Calculations on hexagonal Ba3Fe2Mn3O12 [P-62m] with PBE+U yield a lattice constant a of 9.451 Å and a lattice constant c of 3.963 Å.
With GFN1-xTB (tight binding), we obtain for WMo3S4Se4 [Cm] (remark: doubtful) a hole mass (harmonic mean over directions) of 2.402 m_e.
Calculations on CuPt-ordered GaP0.5As0.5 with PBEsol yield a lowest optical phonon at the zone centre (negative if imaginary) of 68.48 cm⁻¹.
Calculations on orthorhombic LiFeF3 [Cmc21] with r2SCAN yield a net magnetic moment of 0.00 μB/atom.
With r2SCAN, we obtain for CsYHgSe3 [Cmcm] (-1% biaxial strain in the (001) plane) a mean electron effective mass of 0.27 m_e.
Calculations on In2GaAlO6 [P-6m2] (+3% uniaxial strain along [11-20], other dimensions held) with LDA (remark: doubtful) yield an energy relative to the unstrained cell of 8.953 meV/atom.
With PBE, we obtain for orthorhombic W6Mo [Fmmm] (+2% equibiaxial strain in (010), other strain components zero) a density of states within about 0.2 eV of the Fermi level of 0.506 states/eV per atom, an energy relative to the unstrained cell of 26.77 meV/atom and a mean in-plane stress, positive in tension of 12.66 GPa.
Calculations on tetragonal Ba2SrTi3O9 [P4mm] (+1.6% equibiaxial strain in (001), other strain components zero) with PET-MAD-S 1.6 (machine-learned potential) yield an energy relative to the unstrained cell of 7.629 meV/atom and a mean in-plane stress, positive in tension of 5.821 GPa.
Calculations on tetragonal ordered Hf0.5Ti0.5O2 [I-4m2] ((001) biaxial strain, ε = -1.2%) with PBEsol yield a hole mass (harmonic mean over directions) of 2.801 m_e, an energy relative to the unstrained cell of 3.339 meV/atom and a mean in-plane stress, positive in tension of -3.393 GPa.
Calculations on tetragonal Hf2Mo3N5 [I4/mmm] with SevenNet-0 (machine-learned potential) yield a formation energy of -0.85 eV/atom.
With PBEsol, we obtain for PbGe9 [Imm2] a volume of 24.5 Å³/atom.
With AM05, we obtain for rhombohedral HfNb3N4 [R-3m] (under an applied pressure of 6 GPa) a density of states within about 0.2 eV of the Fermi level of 0.386 states/eV per atom.
With PET-OMat-S (machine-learned potential), we obtain for HfZr3Au6In6 [I-42m] a volume of 20.5 Å³/atom.
With PBE, we obtain for monoclinic Cu2InAlO4 [C2/m] a mean electron effective mass of 0.54 m_e.
With PBE+D3, we obtain for orthorhombic Cu6SnSb [Pmm2] (+1.5% uniaxial deformation along [001]) (remark: doubtful) an energy relative to the unstrained cell of 0.751 meV/atom.
Calculations on Ge3Si [P-4m2] (+1% uniaxial strain along [001]) with GFN1-xTB (tight binding) yield an energy relative to the unstrained cell of 0.541 meV/atom and a uniaxial stress, positive in tension of 0.730 GPa.
Calculations on monoclinic InNbS2Se2 [Pm] (+0.75% uniaxial deformation along [001]) with PBE+rVV10L yield a computed band gap of 0.00 eV.
With PBEsol+D3(BJ), we obtain for tetragonal KInSe2 [I-42d] a hole mass (harmonic mean over directions) of 0.619 m_e.
Calculations on trigonal Co2PdNi3 [P3m1] with EAM (force field) yield a shear modulus (Hill average) of 64.08 GPa, a Young's modulus (Hill average) of 170.8 GPa, an elastic constant C11 of 276.7 GPa, an elastic constant C12 of 126.6 GPa, an elastic constant C13 of 106.7 GPa and an elastic constant C33 of 298.6 GPa.
With rev-vdW-DF2, we obtain for half-Heusler TiNiSi a computed band gap of 0.79 eV.
Calculations on tetragonal ordered InAs0.5Sb0.5 [P-4m2] ((001) biaxial strain, ε = +2%) with PBEsol yield a volume of 31.9 Å³/atom.
Calculations on trigonal InGaAlAs3 [P3m1] with HSE06 yield a computed smallest direct gap of 0.735 eV.
Calculations on tetragonal CrHfN2 [P4/mmm] with PBE (remark: without LO-TO splitting) yield a highest zone-center phonon frequency of 540 cm-1.
Calculations on orthorhombic RbCaBr2I [Pmma] (-2.4% uniaxial deformation along [001]) with LDA yield a computed band gap of 3.25 eV.
With SevenNet-l3i5 (machine-learned potential), we obtain for tetragonal CdCoO2 [P-4m2] (remark: not the ground state) an elastic constant C44 of 30.07 GPa, a Poisson's ratio (Hill average) of 0.396, a longitudinal speed of sound in a polycrystal of 4.571 km/s, a transverse speed of sound in a polycrystal of 1.899 km/s and an elastic Debye temperature of 262.5 K.
Calculations on hexagonal Ti2Sn [P63/mmc] with PBE (remark: doubtful) yield a density of states within about 0.2 eV of the Fermi level of 0.604 states/eV per atom.
With PBE, we obtain for orthorhombic ordered W0.5Mo0.5N [Imm2] (-2.4% uniaxial deformation along [010]) a longest distance from N to its first shell of neighbours of 2.231 Å and a mean transverse strain of 0.745 %.
Calculations on rhombohedral Mg5Zn2O7 [R-3m] with PBEsol yield a volume of 9.5 Å³/atom.
With PBE, we obtain for tetragonal Hf4Ni3Sb2As6 [P-4m2] a volume of 18.0 Å³/atom.
With PBE+D3(BJ), we obtain for MoReS2Se2 [Pm] (+2.4% biaxial strain in the (001) plane, other dimensions held) a mean distance to the nearest neighbour of 2.445 Å, a shortest distance from Se to its first shell of neighbours of 2.494 Å and a longest distance from Se to its first shell of neighbours of 2.581 Å.
Calculations on monoclinic MnPS3 [C2/m] (+1.6% equibiaxial strain in (001), other strain components zero) with rev-vdW-DF2 yield a mean distance to the nearest neighbour of 2.160 Å, a shortest distance from P to its first shell of neighbours of 2.052 Å and a longest distance from P to its first shell of neighbours of 2.205 Å.
Calculations on tetragonal ordered CdS0.5Se0.5 [P-4m2] (P-4m2 chemical order, 33% hetero-pairs) with LDA yield a computed band gap of 0.56 eV.